| crystal | case | method | average B–O bond length over 3 bonds to the defect B [Å] |
|---|---|---|---|
| low quartz (silica) | pair made of Al substituting for Si and B substituting for Si, charge -1, C1 symmetry | RPBE at r²SCAN's lattice | 1.469 |